r2SCAN+rVV10 predicts that t-PbZr₀.₅Ti₀.₅O₃(001) (space group P4mm) between Ni-terminated NiAl(001) electrodes in short circuit (17 cation planes thick, ending in (Zr,Ti)O2, ordered alloy, CsCl-type NiAl strained to fit the film, abrupt single-domain model) (remark: not checked against measurements) has a lower principal misfit strain in the electrode fitted to the film (+ tensile, − compressive) of -1.3 % and a maximum in-plane principal strain applied to the electrode to match the film (positive for tension) of -1.3 %.

r2SCAN+rVV10 predicts that the short-circuited VN(111)/wz-Zn₀.₆₇Mg₀.₃₃O(0001)/VN(111) heterostructure with each electrode terminated by its N plane (ferroelectric: 8 cation layers, single domain, ordering: zigzag minority-cation chains, electrodes: rock-salt VN strained to the ferroelectric, interfaces: abrupt) (remark: not checked against measurements) has a lower principal misfit strain in the electrode fitted to the film (+ tensile, − compressive) of -3.2 % and a maximum in-plane principal strain applied to the electrode to match the film (positive for tension) of -3.2 %.

r2SCAN+rVV10 predicts that a shorted capacitor of tetragonal (P4mm) PbZr0.5Ti0.5O3 (001) between Ir(001) electrodes (16 cation planes thick, ending in (Zr,Ti)O2 below and PbO above, ordered alloy, fcc Ir strained to fit the film, abrupt single-domain model) (remark: not checked against measurements) has a lower principal misfit strain in the electrode fitted to the film (+ tensile, − compressive) of 3.7 % and a maximum in-plane principal strain applied to the electrode to match the film (positive for tension) of 3.7 %.